- Hf0.52Si0.48O0.8N0.8 glass: r2SCAN+rVV10 (remark: a learned potential made the glass) ⟨Z*⟩ of Hf 4.70 e, ⟨Z*⟩ of N -2.78 e, ⟨Z*⟩ of O -2.36 e, ⟨Z*⟩ of Si 3.48 e